Ca3LaMn4O12 (calcium lanthanum manganese oxide) (Pm) was studied in r²SCAN+U, where its resistivity × MFP, worst axis equals 45.1 ×10⁻¹⁶ Ω m² and its transport spin polarization Pt equals 100 %.